{"compound": "YInCu2Sn2S6", "space_group": "No. 5", "method": "PBEsol", "mh* (harmonic average over directions) [m_0]": 0.931, "median energy of optical transitions [eV]": 3.415, "E_mix (ref. YCuSnS3 and InCuSnS3, both Ama2) [meV per atom]": 4.574}
{"compound": "In2SiS3", "space_group": "No. 2", "system": "ultrathin sheet, 2-layer stack", "method": "LDA", "mh* (harmonic average over directions) [m_0]": 1.181}
{"compound": "CdHg5Te6", "space_group": "P31m", "method": "HSE06", "remark": "doubtful: the gap is so narrow that the bands may be inverted", "mh* (harmonic average over directions) [m_0]": 0.093}
{"compound": "rubidium technetium oxide (Rb3TcO4)", "space_group": "No. 121", "method": "SG4", "remark": "doubtful", "mh* (harmonic average over directions) [m_0]": 5.460}
{"compound": "lithium zinc cadmium nitride (Li8ZnCdN4)", "space_group": "No. 10", "method": "TASK", "mh* (harmonic average over directions) [m_0]": 1.318, "median energy of optical transitions [eV]": 5.486}
{"compound": "In3Bi2SbS6", "space_group": "No. 8", "method": "rVV10", "mh* (harmonic average over directions) [m_0]": 0.391, "G_Hill [GPa]": 13.02, "Hill Young's modulus EH [GPa]": 34.25, "highest zone-center phonon frequency of the computed cell [cm-1]": 237.9, "Poisson's ratio from the Hill-averaged bulk and shear moduli": 0.315}
{"compound": "thallium indium fluoride (TlInF3)", "space_group": "No. 139", "method": "PBEsol", "mh* (harmonic average over directions) [m_0]": 2.667, "second-order elastic constant C11 [GPa]": 90.05, "second-order elastic constant C12 [GPa]": 10.57, "second-order elastic constant C13 [GPa]": 30.35, "second-order elastic constant C33 [GPa]": 71.07}
{"compound": "strontium gallium oxide (SrGa2O4)", "space_group": "No. 227", "method": "SOGGA11", "mh* (harmonic average over directions) [m_0]": 3.271}
{"compound": "mercury zinc sulfide (Hg3ZnS4)", "space_group": "No. 8", "method": "r2SCAN+rVV10", "remark": "doubtful: the gap is so narrow that the bands may be inverted", "mh* (harmonic average over directions) [m_0]": 0.115}
{"compound": "Rb2Hg4ScAlTe8", "space_group": "No. 16", "method": "vdW-DF2", "mh* (harmonic average over directions) [m_0]": 1.097, "E_mix (ref. RbHg2ScTe4 and RbHg2AlTe4, both I222) [meV per atom]": 1.748}
{"compound": "yttrium scandium aluminum nitride (Y2Sc2AlN5)", "space_group": "No. 12", "method": "TASK", "mh* (harmonic average over directions) [m_0]": 0.434}
{"compound": "K2Pb2AsSb", "space_group": "P3m1", "method": "OFR2", "mh* (harmonic average over directions) [m_0]": 0.415}
{"compound": "W2RuSe4", "space_group": "P-1", "method": "vdW-DF2", "mh* (harmonic average over directions) [m_0]": 0.828}
{"compound": "CsO4Br", "space_group": "No. 141", "method": "PBEsol", "remark": "doubtful", "mh* (harmonic average over directions) [m_0]": 4.227}
{"compound": "GaAlSTeSe", "space_group": "No. 1", "method": "r2SCAN", "mh* (harmonic average over directions) [m_0]": 0.539, "G_Hill [GPa]": 20.57, "Hill Young's modulus EH [GPa]": 50.41, "E_mix (ref. GaAlSSe2 and GaAlSTe2, both Cc) [meV per atom]": 10.15, "Poisson's ratio from the Hill-averaged bulk and shear moduli": 0.226, "longitudinal sound velocity vl (polycrystalline) [km/s]": 3.735}
{"compound": "RbK2I3", "space_group": "Immm", "method": "LDA", "mh* (harmonic average over directions) [m_0]": 1.054}
{"compound": "InAl4P2As3", "space_group": "No. 44", "method": "TASK", "mh* (harmonic average over directions) [m_0]": 0.358}
{"compound": "Ba2Ag2Cu2Se3S", "space_group": "Cm", "method": "r2SCAN", "mh* (harmonic average over directions) [m_0]": 0.622}
{"compound": "Ag3ScAl2O6", "space_group": "C2/m", "method": "BEEF-vdW", "remark": "doubtful", "mh* (harmonic average over directions) [m_0]": 2.395}
{"compound": "LaH2Cl", "space_group": "No. 166", "system": "ultrathin sheet, 2-layer stack", "method": "r2SCAN+D4", "mh* (harmonic average over directions) [m_0]": 0.346}
{"compound": "lithium zinc gallium selenide (LiZn2GaSe4)", "space_group": "No. 121", "method": "PBEsol", "mh* (harmonic average over directions) [m_0]": 0.340, "G_Hill [GPa]": 22.45, "Hill Young's modulus EH [GPa]": 58.89, "second-order elastic constant C11 [GPa]": 70.47, "second-order elastic constant C12 [GPa]": 40.67, "second-order elastic constant C13 [GPa]": 43.58}
{"compound": "radium silver tin sulfide (RaAg2SnS4)", "space_group": "No. 23", "method": "SCAN+rVV10", "mh* (harmonic average over directions) [m_0]": 0.505}
{"compound": "magnesium silver titanium sulfide (MgAg2TiS4)", "space_group": "No. 82", "method": "PBEsol", "mh* (harmonic average over directions) [m_0]": 1.012, "G_Hill [GPa]": 11.99, "Hill Young's modulus EH [GPa]": 33.89, "second-order elastic constant C11 [GPa]": 77.83, "second-order elastic constant C12 [GPa]": 58.96}
{"compound": "Rb2TlBr3", "space_group": "Immm", "method": "PBEsol", "mh* (harmonic average over directions) [m_0]": 0.996, "G_Hill [GPa]": 7.10, "Hill Young's modulus EH [GPa]": 18.57, "Poisson's ratio from the Hill-averaged bulk and shear moduli": 0.308, "longitudinal sound velocity vl (polycrystalline) [km/s]": 2.402}
{"compound": "YNbN2O", "space_group": "No. 26", "method": "r2SCAN", "mh* (harmonic average over directions) [m_0]": 0.931}
{"compound": "Cs8S2TeSe", "space_group": "No. 12", "method": "PBEsol", "remark": "doubtful: it relaxed to a cell whose proportions differ from the given one's by over 8%", "mh* (harmonic average over directions) [m_0]": 2.032, "G_Hill [GPa]": 5.15, "Hill Young's modulus EH [GPa]": 13.76, "highest zone-center phonon frequency of the computed cell [cm-1]": 152.8, "E_mix (ref. Cs4SSe and Cs4STe, both R-3m) [meV per atom]": 1.325, "Poisson's ratio from the Hill-averaged bulk and shear moduli": 0.335}
{"compound": "wurtz-stannite Ag2HgGeS4", "method": "r2SCAN", "mh* (harmonic average over directions) [m_0]": 0.359, "median energy of optical transitions [eV]": 4.985}
{"compound": "Pb2CdSeTe2", "space_group": "P3m1", "method": "BLYP", "mh* (harmonic average over directions) [m_0]": 0.634}
{"compound": "Rb2Li2ZnCdSe4", "space_group": "C222", "method": "r2SCAN", "mh* (harmonic average over directions) [m_0]": 0.789, "G_Hill [GPa]": 15.63, "Hill Young's modulus EH [GPa]": 39.20, "highest zone-center phonon frequency of the computed cell [cm-1]": 373.6, "Poisson's ratio from the Hill-averaged bulk and shear moduli": 0.254, "longitudinal sound velocity vl (polycrystalline) [km/s]": 3.290}
{"compound": "InGaSe3", "space_group": "P21/m", "system": "sheet, 2 layers", "method": "GAM", "mh* (harmonic average over directions) [m_0]": 0.461}
{"compound": "CoRh3As4P4", "space_group": "No. 1", "method": "PBEsol", "mh* (harmonic average over directions) [m_0]": 0.233, "median energy of optical transitions [eV]": 2.706, "E_mix (ref. RhAsP and CoAsP, both P21/c) [meV per atom]": 15.25}
{"compound": "indium gallium selenide (In7GaSe8)", "space_group": "No. 8", "system": "ultrathin sheet, 2-layer stack", "method": "rVV10", "mh* (harmonic average over directions) [m_0]": 1.842}